Calculated properties

Calculations on Li2Al2CrSbO8 (#8) with r²SCAN+U shifted to the HSE06 gap yield a long-wavelength index of refraction of 1.84, an ion-clamped dielectric constant of 3.39, a n at 589 nm of 1.87, a long-wavelength birefringence of 0.021, a birefringence at a wavelength of 589 nm of 0.023 and a constringence of 45. With r²SCAN shifted to the HSE06 gap, we obtain for BaHfH6 (#13) a long-wavelength index of refraction of 2.19, an ion-clamped dielectric constant of 4.78, a n at 589 nm of 2.28, a long-wavelength birefringence of 0.134, a birefringence at a wavelength of 589 nm of 0.171 and a constringence of 17. With r²SCAN+U shifted to the HSE06 gap, we obtain for alpha-manganese(IV) fluoride a long-wavelength index of refraction of 1.72, an ion-clamped dielectric constant of 2.95, a n at 589 nm of 1.76, a long-wavelength birefringence of 0.006, a birefringence at a wavelength of 589 nm of 0.008 and a constringence of 27. With r²SCAN+U shifted to the HSE06 gap, we obtain for MnCrO3 (P-1) a long-wavelength index of refraction of 2.34, an ion-clamped dielectric constant of 5.50, a n at 589 nm of 2.49, a long-wavelength birefringence of 0.287, a birefringence at a wavelength of 589 nm of 0.391 and a constringence of 9.2.